| formula | space group | case | theory | result |
|---|---|---|---|---|
| orthorhombic CsCuHfSe3 | Cmcm | - | r²SCAN+rVV10 | calculated Kane energy of the transition across the least direct gap 0.19 eV |
| K3Cu3Sb2 | R-3m | - | r²SCAN+rVV10 | calculated Kane energy of the transition across the least direct gap 2.67 eV |
| orthorhombic ScCl2F | Immm | - | r²SCAN+rVV10 | calculated Kane energy of the transition across the least direct gap 0.47 eV |
| Na3SbS4 | I-43m | - | DFT (r2SCAN) | calculated Kane energy of the transition across the least direct gap 0.00 eV |
| In2O2IBr | Pmm2 | - | r²SCAN+rVV10 | calculated Kane energy of the transition across the least direct gap 0.73 eV; calculated height of the onset of absorption above the band gap 0.66 eV |
| LiGe2N3 | Cmc21 | gap: HSE06, wavelength: 589, thickness: 500 | DFT (r2SCAN) | calculated Kane energy of the transition across the least direct gap 0.00 eV |
| chalcopyrite magnesium silicon phosphide | - | - | DFT (r2SCAN) | calculated Kane energy of the transition across the least direct gap 0.00 eV |
| monoclinic LiSbSe2 | Cm | - | r²SCAN+rVV10 | calculated Kane energy of the transition across the least direct gap 3.39 eV; calculated height of the onset of absorption above the band gap 0.01 eV |
| LuScW2N6 | Pc | gap: HSE06, wavelength: 800, thickness: 500 | r²SCAN+rVV10 | calculated Kane energy of the transition across the least direct gap 0.50 eV |
| rhombohedral InSiSe3 | R-3 | - | r²SCAN+rVV10 | calculated Kane energy of the transition across the least direct gap 0.00 eV; calculated height of the onset of absorption above the band gap 0.70 eV |
| tetragonal SnF2 (stannous fluoride) | P42/mnm | - | DFT (r2SCAN) | calculated Kane energy of the transition across the least direct gap 2.97 eV |
| cubic Ca3AsCl3 | Pm-3m | - | DFT (r2SCAN) | calculated Kane energy of the transition across the least direct gap 2.16 eV |
| Na2Zn2AsP | P-6m2 | - | r²SCAN+rVV10 | calculated Kane energy of the transition across the least direct gap 6.42 eV |
| orthorhombic Ca2SnO4 (calcium orthostannate) | Pbam | gap: HSE06, wavelength: 589, thickness: 500 | DFT (r2SCAN) | calculated Kane energy of the transition across the least direct gap 0.00 eV |
| monoclinic Na3TaO4 (sodium orthotantalate) | C2/m | gap: HSE06, wavelength: 589, thickness: 500 | DFT (r2SCAN) | calculated Kane energy of the transition across the least direct gap 1.48 eV |
| monoclinic HgSiSe3 | P21 | - | r²SCAN+rVV10 | calculated Kane energy of the transition across the least direct gap 2.31 eV; calculated height of the onset of absorption above the band gap 0.18 eV |